Simulation summary

formula & symmetry & case & method & remark & result \\
\hline
β-ZrF$_4$(100) with one added ZrF$_4$ unit & - & reaction Zr(CO)2* + 4 F* → ZrF4(CO)2(g) at the added Zr atom (originally bonded to 6 F), 1.54 nm² cell & RPBE//r2SCAN+rVV10 & not checked against measurements & desorption energy of the etch product -0.62 eV \\
bare silicon (001) surface with a 2×1 reconstruction & - & band of the Si-Cl stretch of Cl bonded to Si (one mode per cell) at the reacting site after the step SiH3Cl(g) → SiH2Cl* + H* (at neighbouring atoms of two dimers in one row (bare Si and bare Ge)), 2.4 nm² cell & r2SCAN+rVV10 & the product may have lower forms & harmonic wavenumber 535 cm-1; harmonic wavenumber with D in place of H 522 cm-1 \\
RhSi (rhodium silicide) & Pnma & substrate-free layer, 1.91 nm thick, parallel to the (001) plane, 24 atomic layers, both faces Si-terminated and cut 0.93 Å above the next Rh layer, 300 K, current along [010] & PBEsol on rescaled r2SCAN geometries & not checked against measurements & ballistic conductance per width (Fermi level shifted by -0.2 eV) 8.94 G₀/nm; ballistic conductance per width (Fermi level shifted by -0.1 eV) 7.35 G₀/nm; ballistic conductance per width (Fermi level shifted by +0.1 eV) 12.6 G₀/nm; ballistic conductance per width (Fermi level shifted by +0.2 eV) 14.8 G₀/nm \\
hexagonal lanthanum oxide & - & substitutional carbon impurity at the oxygen site (CO), net spin 0 μB at charge +4 and 1 μB at charge +3, in a metastable form at charge +3 & DD-r2SCAN & it has rearranged away from the named sites; one charge is never the lowest (negative U); the host also self-traps holes; such values missed their lab check & vertical emission energy if radiative (hole capture at charge +3) 2.11 eV; vertical photoionization energy (hole release from charge +4) 4.98 eV \\
amorphous InGaZnO_x (In/Ga/Zn molar ratio 4/2/3) & - & O atom (bonded to 1 In, 1 Ga and 1 Zn; 3.92 Å from the defect) at an O vacancy holding two H (charge 0; as two H on metals; the missing O was bonded to 1 In, 1 Ga and 2 Zn; nearest metals Ga at 1.6 Å, Zn at 1.9 Å, In at 2.5 Å, Zn at 2.7 Å and Zn at 3.4 Å) & LAK on r2SCAN geometries & such values missed their lab check; a learned potential made the glass & quadrupole coupling C_Q of ¹⁷O -4.26 MHz \\
bixbyite indium oxide & Ia$\bar{3}$ & vacancy–zinc defect pair (VIn–ZnIn), on the In site with 6 O neighbours at a mean 2.18 Å and the In site with 6 O neighbours at a mean 2.19 Å, net spin 3 μB at charge +1 and 2 μB at charge 0 & HSE06 hybrid DFT & the same atoms are lower as another defect; the spin is unsure; the carrier changes its orbital on the way; such barriers missed their lab check, and real ones can be far lower & classical capture barrier from the configuration-coordinate curves (electron capture at charge +1) 0.13 eV; Marcus capture barrier (electron capture at charge +1) 0.23 eV \\
rutile GeO2 & P42/mnm & Ru on Ge's site & DD-RSH-CAM & - & distance from the Ru atom to its nearest neighbour, O (charge -1) 1.99 Å; displacement of the Ru atom from the lattice site (charge -1) 0.00 Å \\
Mg migration along the Σ9 (221)[1$\bar{1}$0] symmetrical tilt grain boundary in fcc Cu & - & - & RPBE & the same calculation in r2SCAN missed its lab check; may depend on the cell's width & activation energy in the easiest direction minus the bulk's -0.82 eV; activation energy in the easiest direction minus the bulk's, plus the segregation energy -1.09 eV \\
freestanding 1LG & - & recoil ejection of C from the surface, kick 25° from the outward normal at a random open azimuth to the C atom, which has 3 C-C bonds to the surface and is outermost, 3.91 nm² cell at 0 K, one trajectory after a recoil of 22.07 eV & r2SCAN molecular dynamics & - & magnetic moment within the C's atomic spheres (at 35.94 fs) 1.00 μB; magnetic moment within the C's atomic spheres (at 44.63 fs) 1.03 μB \\
pristine AlN(10$\bar{1}$0) & - & C atom (in C6H14N; bonded to 3 H and C; C-C 1.53 Å; one of 2 alike) of the adsorbed product of the step SiH3(NiPr2) → SiH3* + NiPr2*, coverage 1.08 per nm² & HSE06 ΔSCF on r2SCAN+rVV10 geometries & its lab check passed, but had no case like this; the product may have lower forms & core-level C 1s binding energy (from the vacuum level of the adsorbate-free surface, calibrated to one measured line) 290.01 eV \\
In-Ga-O in the amorphous phase (In:Ga at. ratio 1:1) & - & In atom (bonded to 5 O and 1 H; to 6 O without the defect; 2.28 Å from the defect) at an O vacancy holding one H (charge +1; as H on metal; the missing O was bonded to 2 In and 1 Ga; nearest metals Ga at 1.7 Å, In at 2.2 Å, In at 2.3 Å, In at 3.6 Å and In at 3.7 Å) & r2SCAN meta-GGA & not checked against measurements; a learned potential made the glass; without the cell's charged background, about 0.2 eV higher per unit of positive charge; with the core hole its sign may differ & initial-state In 1s binding-energy shift (relative to its element's mean in the defect-free film) 0.75 eV; initial-state In 1s binding-energy shift (relative to the same atom without the defect) 0.60 eV \\
SiO$_2$/Si(110) interface & - & Si atom (bonded to 2 O at 1.62 Å and 2 Si at 2.32 to 2.35 Å; bonded to the added O; 1.0 Å into the Si from the interface) at interstitial O (charge 0; 0.3 Å into the Si from the interface) in a stack & PBEsol ΔSCF on HSE06 geometries & atoms' shifts narrowly missed their lab check; one small model of the interface; the frozen core made Si's shifts 12% too large in test molecules & core-level Si 2p binding-energy shift (relative to the mean line inside the Si without the defect) 1.23 eV; initial-state part of the Si 2p shift (relative to the mean line inside the Si without the defect) 0.48 eV; final-state (screening) part of the Si 2p shift (relative to the mean line inside the Si without the defect) 0.75 eV \\
amorphous InGaZnO_x (In/Ga/Zn molar ratio 5/1/3) & - & In atom (bonded to 6 O at 2.15 to 2.26 Å), defect-free, quenched sample 6 & r2SCAN with semicore states & such values missed their lab check, which had only other elements; a learned potential made the glass; the sign means little, as η is near 1 & quadrupole coupling C_Q of ¹¹⁵In -123 MHz \\
cation-codoped polar orthorhombic ZrO$_2$ containing Y (6.25% of cation sites) and Nb (6.25% of cation sites) & - & (001) film at +2% biaxial strain, one quasi-random Zr28Y2Nb2O64 cell, uniform polarization reversal through the tetragonal structure & GGA-PBEsol & not checked against measurements; the tetragonal structure is no minimum here, so the path may pass by others & switching barrier 13.8 meV per formula unit; energy of the reversed state relative to the start, with the dopants left in place -3.0 meV per formula unit; spontaneous polarization (half the charge switched along c) 45.2 μC/cm² \\
gas-phase dissociative electron attachment e⁻ + MgCp2 → MgCp + Cp⁻ & - & - & CCSD(T)//ωB97X-D3(BJ) & not checked against measurements & thermochemical threshold energy at 0 K 1.71 eV \\
4H-silicon carbide & P6$_3$mc & germanium–boron defect pair (GeSi–BSi), 4H polytype, charge 0, spin 1/2, on the hexagonal site of Si and the hexagonal site of Si, about C1 symmetry, nucleus: C with 4 Si at 1.88 to 1.89 Å, 2.96 Å from the atom with the most spin & HSE06 hybrid DFT & - & principal ¹³C hyperfine value (smallest in size) 8.48 MHz; principal ¹³C hyperfine value (middle in size) 8.73 MHz; principal ¹³C hyperfine value (largest in size) 22.7 MHz; core-polarization part of the isotropic ¹³C hyperfine coupling -4.91 MHz \\
polar orthorhombic (Pca21) Hf0.5Zr0.5O2 with Gd on 12.5% of the cation sites and F on 6.25% of the anion sites & - & stress-free, one quasi-random Hf14Zr14Gd4O60F4 cell, single domain, axis 1 the long one and 3 along the polarization as counted from fluorite & DFT-LDA & not checked against measurements & elastic constant C44 84 GPa; elastic constant C55 86 GPa; elastic constant C66 119 GPa \\
oxygen interstitial in low-density a-InGaZnO$_4$ with a density of 5.53 g cm⁻³ & - & at a site where it rests at charge 0 as a peroxide ion, with O bonded to Ga at 1.87 Å, Zn at 1.95 Å, and O bonded to Zn at 1.96 Å, Zn at 2.19 Å, Fermi level at the conduction band minimum, against ½O2 & DD-PBE0 & a learned potential made the glass; not checked against measurements, and a related check on crystals missed; a single hole may be bound too weakly; one site in one model & formation energy (charge -1) -0.79 eV \\
hydroxylated wz-ZnO(0001) (5.6 μ-OH nm⁻²) & - & surface Zn atom (bonded to 5 O; 1.2 Å below the adsorbate-free surface's top heavy atom; one of 2 alike) beside intact adsorbed iPrOH, coverage 0.92 per nm² & PBEsol ΔSCF on r2SCAN+rVV10 geometries & the slab has an unscreened polarization field; the slab's own field lowers the top's lines by roughly 0.2 eV against the substrate's; at best metastable, as a reacted form is lower; a bond of the surface opens & core-level Zn 2p3/2 binding-energy shift (relative to the substrate's own line) -0.04 eV \\
As dangling bond backed by one As atom, one Ga atom and one In atom near the Al$_2$O$_3$ interface with the As-terminated (001) face of In$_{0.5}$Ga$_{0.5}$As & - & 1.4 Å into the In0.5Ga0.5As from interface 2, the lower As-terminated (001) face of In0.5Ga0.5As against Al2O3, total charge 0, reaction: As-H → H in one of that atom's back bonds & r2SCAN + transition-state theory with a kT/h prefactor & one path at one site in one model; the bonds that change differ from those named; the reactants have a lower arrangement; not checked against measurements & log10 of the zero-point-corrected forward rate per second (at 125 °C) 6.9; log10 of the zero-point-corrected forward rate per second (at 400 °C) 9.6 \\
MoO2I2 adsorbed on Mo(110) precovered with 7.1 CH3 per nm² & - & 1.12 nm² cell & r2SCAN+rVV10//rev-vdW-DF2 & the same calculation in rev-vdW-DF2 missed its lab check on clean surfaces; it may split as it lands & change in adsorption energy from the clean surface (positive if weaker) 3.04 eV \\
H$_2$ on the Al/Ru-terminated (110) surface of RuAl & - & - & RPBE//rev-vdW-DF2 & the same calculation in rev-vdW-DF2 missed its lab check & adsorption energy (negative if bound) -0.56 eV \\
OH/H-terminated GaAs(110) (one OH on each surface Ga, one H on each surface As) & - & band of the skeletal bend at Mo bonded to Cl and three O (mixed with the skeletal bend at Ga bonded to three As and O; one mode per cell) at the reacting site after the step O-H* + MoO2Cl2 → O-MoO2Cl* + HCl, 1.4 nm² cell & rev-vdW-DF2 & the product may have lower forms & harmonic wavenumber 325 cm-1 \\
gas-phase dissociative electron attachment e⁻ + MgCp(NEt2) → Mg(NEt2)⁻ + Cp & - & - & r2SCAN-D4//ωB97X-D3(BJ) & not checked against measurements & thermochemical threshold energy at 0 K 2.54 eV \\